Calculated properties

Within r2SCAN+rVV10, the reaction O-H* + GeCl4 → O-GeCl3* + HCl (first ligand exchange) on monoclinic HfO<sub>2</sub>(-111) hydroxylated to 2.3 terminal OH/nm² and 2.3 bridging OH/nm² (A<sub>cell</sub> = 1.31 nm²) (remark: other bonds change too) is found to have a length of the new Ge-O bond in the product of 1.72 Å.

a 3-atom Sb cluster on clean TiSi<sub>2</sub>(001) in the C54 structure (lowest-energy configuration found, surface reaction allowed) was studied in DFT (PBEsol) (remark: the same calculation in r2SCAN+rVV10 missed its lab check; it reacts with the surface, and a lower structure may well be missing; the thin slab distorts; the surface is metastable, as it has a lower form), where its binding energy per atom against isolated adatoms (positive if bound) equals -0.30 eV and its binding energy per atom against free atoms (positive if bound) equals 4.06 eV.

Within HSE06 hybrid DFT, the N-C pair (NGe–CGe) in diamond-cubic Ge (Fd-3m) (most stable geometry for each charge state) (remark: a charge isn't stable at this strain) is found to have a transition level above the valence band top at a hydrostatic volume change of +1.5% (0/-1) of 0.348 eV and a transition level above the valence band top at +2% biaxial strain in the (001) plane in the most favourable orientation (0/-1) of 0.170 eV.

Within ωB97M-V/SMD//B3LYP-D4, Zr–O bond cleavage by HCl in the zirconium silicate cluster model Zr(OSiH<sub>3</sub>)<sub>2</sub>(OH)-OSiH<sub>3</sub> in aqueous solution (1 M pre-complexed etchant, +3 explicit H2O, new metal-ligand bond forms first) (remark: this method missed its lab check; the change with temperature is unreliable; B3LYP-D4 and ωB97M-V disagree, so the saddle may be misplaced; the metal has fewer neighbors than in many solids, so may react far more easily than its film; the metal may hold too few waters; ωB97M-V's barriers on metals are below measured ones; forms with a further bridge, which can be much lower, were left out) is found to have a Gibbs energy barrier at 80 °C (largest rise from the reactants or any minimum reached first) of 53.2 kJ/mol and a log10 of the Eyring rate per bond in s⁻¹ (80 °C, 1 mol/L of preassociated etchant) of 5.0.

Within HSE06 (partly with r2SCAN force constants) + T-matrix, an interstitial Mg atom (Mg<sub>i</sub>) in cubic BAs (q = +2) (remark: not checked against measurements; from a small supercell, whose images affect the defect strongly) is found to have a lowest resonant phonon-scattering frequency (sharp or broad, from the scattering phase shifts) of 8.0 THz.

An O atom (neighbours Zn at 1.96 Å (which has 4 O), Zn at 1.99 Å (4 O), Zn at 2.00 Å (4 O), In at 2.12 Å (5 O)) in a-InZnO (In:Zn = 1:5) (undefected host, quenched structure no. 5) was studied in LAK ΔSCF on r2SCAN geometries (remark: not checked against measurements; a learned potential made the glass), where its core-level O 1s binding-energy shift (relative to its element's mean in the defect-free film) equals 0.00 eV.

Within HSE06 hybrid DFT, Cl on C's site next to P on Si's site in 4H-SiC (P63mc) (4H polytype, charge -1, spin 1/2, on the hexagonal site of C and the quasi-cubic site of Si, about C1 symmetry, nucleus: C with 4 Si at 1.88 to 1.90 Å, 4.42 Å from the atom with the most spin) is found to have an isotropic ¹³C hyperfine coupling a of 25.6 MHz, an axial ¹³C hyperfine coupling b (A∥ = a + 2b) of 1.49 MHz, a net spin on the atom (in its Voronoi cell) of 0.016 electrons, a net s spin on the atom (in its PAW sphere) of 0.004 electrons and a net p spin on the atom (in its PAW sphere) of 0.008 electrons.

the reaction Si3H8* → SiH3SiH2* + SiH3* on Ni/Si-terminated NiSi(111) precovered with 0.6 iPr-dad per nm² (1.54 nm² cell, iPr-dad: 1,4-diisopropyl-1,4-diazabutadiene) was studied in r2SCAN+rVV10//rev-vdW-DF2 (remark: the same calculation in rev-vdW-DF2 missed its lab check on clean surfaces' barriers; a lower path, on which other bonds change too, may exist; the clean surface's value is doubtful; the clean surface's cell may differ in width), where its energy of the transition state less that on the clean surface, both relative to the gas equals -0.07 eV.

Within harmonic transition-state theory on rev-vdW-DF2, the elementary step WO<sub>2</sub>Cl<sub>2</sub>* → WOCl<sub>2</sub>* + O* on tetragonal WSi<sub>2</sub>(112) (Si termination) with N(CH<sub>3</sub>)<sub>2</sub> pre-adsorbed at 4.0 per nm² (slab cell with a surface area of 1.24 nm²) (remark: this method missed its lab check on clean surfaces' barriers; the surface itself rearranges; the layer rearranges into a higher form than its reference, and a lower one may exist; any barrier to entering the layer is left out; may be too fast, as any rise to the separated fragments isn't counted) is found to have a log10 of the reaction probability per collision from the gas (300 °C, if the layer doesn't block it) of -1.3.

A Si dangling bond (backed by three Si, a centre of the Pb family) with added CH3 near the interface of SiO2 on Si(001) (model 3) (0.9 Å into the Si from interface 1) was studied in HSE06 hybrid DFT (remark: one site in one model; the site was built around H, so may be tight; a lower structure may be missing; its depth differs with its charge; not checked against measurements), where its binding energy (positive if bound) relative to a free CH3 radical (charge 0 before and after) equals 2.94 eV, its binding energy (positive if bound) relative to a free CH3 radical (Fermi level at the VBM of Si) equals 2.94 eV, its binding energy (positive if bound) relative to a free CH3 radical (Fermi level at mid-gap of Si) equals 2.94 eV and its binding energy (positive if bound) relative to a free CH3 radical (Fermi level at the CBM of Si) equals 2.66 eV.

Within r2SCAN meta-GGA, an added argon atom in amorphous WN (in one cell, at the most stable site, with nearby atoms W 2.54, N 2.59, N 2.62, N 2.64, N 2.68, W 2.90, W 2.92, W 3.15, W 3.19 Å away) (remark: a most stable site has a host atom moved to another place, and a lower one may have been missed; a learned potential made the glass) is found to have a vibrational frequency of Ar in the fixed host (lowest of three modes) of 179 cm⁻¹, a vibrational frequency of Ar in the fixed host (middle of three modes) of 186 cm⁻¹ and a vibrational frequency of Ar in the fixed host (highest of three modes) of 294 cm⁻¹.

An Os substitutional on Ga (OsGa) in β-Ga<sub>2</sub>O<sub>3</sub> (C2/m) (charge +2, spin 3/2, on the Ga site with 6 O at a mean 2.00 Å, about Cs symmetry, nucleus: Os with 6 O at 1.92 to 2.00 Å, part of the defect and with the most spin) was studied in HSE06 hybrid DFT, where its net spin on the atom (in its Voronoi cell) equals 2.091 electrons, its net s spin on the atom (in its PAW sphere) equals 0.114 electrons, its net p spin on the atom (in its PAW sphere) equals 0.016 electrons, its net d spin on the atom (in its PAW sphere) equals 2.116 electrons and its net f spin on the atom (in its PAW sphere) equals -0.019 electrons.

Within r2SCAN ΔSCF on r2SCAN+rVV10 geometries, a Si atom (in H2ISi; bonded to 2 H and I, and to F of the surface) of reacted SiH2I2 (split into FH2ISi (with F from the slab, with no bond to the surface) and I (on Si)) on 2×1-reconstructed Si(100) slab with both atoms of every dimer singly F-terminated (adsorption density 0.85 nm⁻²) (remark: not checked against measurements; other products may be lower) is found to have a core-level Si 2p3/2 binding-energy shift (relative to Si bonded to 2 H and 2 I in gaseous SiH2I2) of -0.09 eV, an initial-state part of the Si 2p3/2 shift (relative to Si bonded to 2 H and 2 I in gaseous SiH2I2) of 0.61 eV and a final-state (screening) part of the Si 2p3/2 shift (relative to Si bonded to 2 H and 2 I in gaseous SiH2I2) of -0.70 eV.

Within HSE06-D3//r2SCAN+rVV10, HNMe2 adsorbed on hydroxylated MgO(111), with 13.1 bridging OH per nm² (coverage 1.09 per nm², intact) (remark: not checked against measurements) is found to have an adsorption energy (negative if bound) of -0.50 eV.

the reaction Ru(CH2CHCHCH2)(PhEt)* → Ru(CH2CHCHCH2)* + PhEt* on Ru(10-15) precovered with 11.8 H per nm² (1.69 nm² cell, PhEt: ethylbenzene) was studied in harmonic transition-state theory on optB88-vdW//rev-vdW-DF2 (remark: the same calculation in rev-vdW-DF2 missed its lab check on clean surfaces' barriers; may be too fast, as any rise to the separated fragments isn't counted), where its log10 of the reaction probability per collision from the gas (300 °C, if the layer doesn't block it) equals 0.0.

Within HSE06 ΔSCF, an added S atom (bonded to 2 Zn at 2.24 to 2.26 Å, 1 Al at 2.29 Å and 1 Ga at 2.31 Å; 0.1 Å into the amorphous Al2O3 from the interface) at an O vacancy with added S (charge 0; 0.1 Å into the amorphous Al2O3 from the interface) in a stack of amorphous Al<sub>2</sub>O<sub>3</sub> film on amorphous InGaZn<sub>4</sub>O<sub>7</sub> (remark: atoms' shifts narrowly missed their lab check; one small model of the interface; includes a wider rearrangement of the stack) is found to have a core-level S 2p3/2 binding energy (on a scale that puts the mean O 1s line of the amorphous Al2O3 at 531 eV, calibrated to one measured line of each element) of 161.98 eV.

Within r2SCAN+rVV10, the reaction CH3* → CH3(g) (desorption of a radical) at a surface In atom on otherwise clean InP(111)A with the 2×2 reconstruction (next to an unterminated P atom, 1.80 nm² supercell) (remark: not checked against measurements) is found to have a desorption energy of 1.02 eV.

Within HSE06 ΔSCF on r2SCAN+rVV10 geometries, a surface Zn atom (bonded to 3 O, and to Si of the adsorbate; 0.3 Å above the adsorbate-free surface's top heavy atom) beside the adsorbed product of the step SiCl3* → SiCl2* + Cl* (earlier: Si2Cl6 dissociates at its bond to SiCl3; SiCl3 = trichlorosilyl) on ZnO(10-10) (wurtzite, clean surface) (adsorption density 0.75 nm⁻²) (remark: its lab check passed, but had no case like this; its calibration, in a metal, may not carry over; the product may have lower forms) is found to have a core-level Zn 2p3/2 binding energy (from the vacuum level of the adsorbate-free surface, calibrated to one measured line) of 1026.62 eV.

MoP (P-6m2) (WC-type structure, in shear on (0001) along [2-1-10], other stresses relaxed) was studied in r2SCAN meta-GGA, where its strain normal to the plane (at 1.4% shear strain) equals 0.0 %, its strain normal to the plane (at 3.5% shear strain) equals 0.1 %, its strain normal to the plane (at 7% shear strain) equals 0.3 %, its strain normal to the plane (at 10.5% shear strain) equals 0.6 %, its strain normal to the plane (at 14% shear strain) equals 1.1 % and its strain normal to the plane (at 17.5% shear strain) equals 1.6 %.

Within DFT (PBEsol), a (001)-oriented rock-salt MgO/BeO superlattice (2 and 1 cation planes in turn, stress-free, space group Cm, pseudocubic axes a ≤ b, single domain at 0 K and fixed strain) (remark: not checked against measurements; the rock-salt cell is probably only metastable; functionals give different forms of the rock-salt cell; functionals disagree over twofold along one direction; functionals disagree on how polar it is; r2SCAN+rVV10 misses the rise in permittivity seen in real (Be,Mg)O films) is found to have a mean static permittivity of 8.77, a static permittivity normal to the layers of 9.18, a static permittivity along a of 8.55, a static permittivity along b of 8.55 and a static permittivity along c of 9.23.

The band of the rock of CH3 bonded to Si (the highest in wavenumber of 3 such; 3 modes per cell) at the reacting site after the step O-H* + SiMe3(NMe2) → O-SiMe3* + HNMe2 on amorphous InGaZnO4 with 6.9 OH per nm² (1.2 nm² cell) was studied in rev-vdW-DF2 (remark: such values missed their lab check in r2SCAN+rVV10; one small patch, and a learned potential made the glass; the product may have lower forms), where its harmonic wavenumber (intensity-weighted mean) equals 827 cm-1.

The H-Hf pair (H<sub>i</sub>–Hf<sub>Al</sub>) in theta-Al<sub>2</sub>O<sub>3</sub> (charge -1, Cs symmetry, local vibrational mode: the 3rd highest of 3) was studied in HSE06 at r2SCAN's lattice, where its harmonic wavenumber (100-site cell, one k-point) equals 1314 cm-1.

Within rev-vdW-DF2, the reaction Sc(Me-amd)(Cp)* → Sc(Me-amd)* + (Cp)* on Sc/Si-terminated ScSi(010) (axes c < a < b) (Me-amd: N,N'-dimethylacetamidinate) (remark: this method missed its lab check) is found to have an activation barrier from the adsorbed reactant of 1.71 eV.

the bimolecular gas-phase exchange HfF<sub>4</sub> + SiCl(CH<sub>3</sub>)<sub>3</sub> → HfClF<sub>3</sub> + SiF(CH<sub>3</sub>)<sub>3</sub> was studied in ωB97X-D3(BJ), where its activation entropy at 298 K and 1 bar (from separated reactants, singlet path) equals -155.9 J/(mol K) and its zero-point contribution to the activation enthalpy (from separated reactants, singlet path) equals 3.2 kJ/mol.